First-principles data

crystal, symmetry, theory, result
MoCu2Au2, P-3m1, SevenNet-l3i5 (machine-learned potential), shear modulus (Hill average) 24.47 GPa; Young's modulus (Hill average) 70.06 GPa; elastic constant C11 274.5 GPa; elastic constant C12 179.3 GPa; elastic constant C13 112.7 GPa; elastic constant C33 211.3 GPa
Be4 K1 Li2 Na1 P3 Sb1, Cm, PBEsol, shear modulus (Hill average) 27.07 GPa; Young's modulus (Hill average) 68.01 GPa; highest zone-centre vibration of the computed cell 673.6 cm⁻¹; Poisson's ratio (Hill average) 0.256; longitudinal speed of sound in a polycrystal 5.623 km/s; transverse speed of sound in a polycrystal 3.219 km/s